Calculated properties

orthorhombic Ba$_{5}$Se$_{4}$Te (Immm, no. 71) | r2SCAN+rVV10 | mean Ba on-site force constant: 66 N/m | mean Te on-site force constant: 70 N/m | mean Se on-site force constant: 55 N/m
monoclinic B$_{6}$Dy$_{4}$O$_{15}$ (C2/c, no. 15) | DFT (r2SCAN) | mean Dy on-site force constant: 232 N/m | mean B on-site force constant: 503 N/m | mean O on-site force constant: 348 N/m
cubic Ag$_{3}$Ge$_{3}$P$_{6}$Sn$_{2}$ (I-43m, no. 217) | DFT (r2SCAN) | mean Ag on-site force constant: 54 N/m | mean Sn on-site force constant: 119 N/m | mean Ge on-site force constant: 208 N/m | mean P on-site force constant: 168 N/m
rutile GeO2 (P42/mnm) | DFT (r2SCAN) | mean Ge on-site force constant: 440 N/m | mean O on-site force constant: 307 N/m
monoclinic As$_{2}$Ta (C2/m, no. 12) | DFT (r2SCAN) | mean Ta on-site force constant: 283 N/m | mean As on-site force constant: 177 N/m
orthorhombic Al$_{2}$As$_{2}$KNaO$_{9}$ (Pnma, no. 62) | DFT (r2SCAN) | mean K on-site force constant: 38 N/m | mean Na on-site force constant: 34 N/m | mean Al on-site force constant: 331 N/m | mean As on-site force constant: 818 N/m | mean O on-site force constant: 289 N/m
gamma-O$_{8}$P$_{2}$Zn$_{3}$ | DFT (r2SCAN) | mean Zn on-site force constant: 165 N/m | mean P on-site force constant: 1002 N/m | mean O on-site force constant: 345 N/m
monoclinic Br$_{4}$Cs$_{2}$O$_{2}$U (P2$_{1}$/c, no. 14) | r2SCAN+rVV10 | mean Cs on-site force constant: 26 N/m | mean U on-site force constant: 686 N/m | mean O on-site force constant: 252 N/m | mean Br on-site force constant: 51 N/m
rock-salt LaP | r2SCAN+rVV10 | mean La on-site force constant: 114 N/m | mean P on-site force constant: 88 N/m
orthorhombic Ge$_{4}$Sc$_{5}$ (Pnma, no. 62) | DFT (r2SCAN) | mean Sc on-site force constant: 108 N/m | mean Ge on-site force constant: 112 N/m
monoclinic Ba$_{4}$F$_{2}$O$_{3}$ (C2/m, no. 12) | DFT (r2SCAN) | mean Ba on-site force constant: 98 N/m | mean O on-site force constant: 66 N/m | mean F on-site force constant: 50 N/m
monoclinic I$_{2}$O$_{5}$ (P2$_{1}$/c, no. 14) | r2SCAN+rVV10 | mean I on-site force constant: 524 N/m | mean O on-site force constant: 201 N/m
tetragonal Ba$_{3}$BrInSe$_{4}$ (I4/mcm, no. 140) | r2SCAN+rVV10 | mean Ba on-site force constant: 58 N/m | mean In on-site force constant: 161 N/m | mean Se on-site force constant: 84 N/m | mean Br on-site force constant: 48 N/m
monoclinic CuOSbSe$_{2}$Sr (P2$_{1}$/m, no. 11) | DFT (r2SCAN) | mean Sr on-site force constant: 85 N/m | mean Cu on-site force constant: 42 N/m | mean Sb on-site force constant: 169 N/m | mean O on-site force constant: 164 N/m | mean Se on-site force constant: 84 N/m
V5Ge3B (P63/mcm) | DFT (r2SCAN) | mean V on-site force constant: 210 N/m | mean Ge on-site force constant: 201 N/m | mean B on-site force constant: 196 N/m
chantalite (Al$_{2}$CaH$_{4}$O$_{8}$Si) | DFT (r2SCAN) | mean Ca on-site force constant: 139 N/m | mean Al on-site force constant: 349 N/m | mean H on-site force constant: 287 N/m | mean Si on-site force constant: 730 N/m | mean O on-site force constant: 384 N/m
pyrochlore O$_{7}$Sm$_{2}$Tc$_{2}$ | DFT (r2SCAN) | mean Sm on-site force constant: 203 N/m | mean Tc on-site force constant: 427 N/m | mean O on-site force constant: 197 N/m
YBiNi2O6 (R3) | r2SCAN+U | mean Y on-site force constant: 216 N/m | mean Bi on-site force constant: 436 N/m | mean Ni on-site force constant: 189 N/m | mean O on-site force constant: 179 N/m
monoclinic B$_{2}$Ca$_{2}$CoO$_{6}$ (C2/m, no. 12) | r2SCAN+U | mean Ca on-site force constant: 109 N/m | mean Co on-site force constant: 184 N/m | mean B on-site force constant: 621 N/m | mean O on-site force constant: 307 N/m
SrCa4P8 (C2/m) | DFT (r2SCAN) | mean Sr on-site force constant: 91 N/m | mean Ca on-site force constant: 77 N/m | mean P on-site force constant: 159 N/m
tetragonal Ba$_{2}$BiCa$_{2}$OSb (I4mm, no. 107) | r2SCAN+rVV10 | mean Ba on-site force constant: 64 N/m | mean Ca on-site force constant: 79 N/m | mean Bi on-site force constant: 74 N/m | mean Sb on-site force constant: 75 N/m | mean O on-site force constant: 65 N/m
monoclinic Ca$_{2}$CrNbO$_{6}$ (P2$_{1}$/c, no. 14) | r2SCAN+U | mean Ca on-site force constant: 119 N/m | mean Cr on-site force constant: 351 N/m | mean Nb on-site force constant: 481 N/m | mean O on-site force constant: 203 N/m
orthorhombic GaPdY (Pnma, no. 62) | DFT (r2SCAN) | mean Y on-site force constant: 91 N/m | mean Pd on-site force constant: 89 N/m | mean Ga on-site force constant: 101 N/m
chalcopyrite AlCuS$_{2}$ (I-42d, no. 122) | DFT (r2SCAN) | mean Cu on-site force constant: 62 N/m | mean Al on-site force constant: 203 N/m | mean S on-site force constant: 176 N/m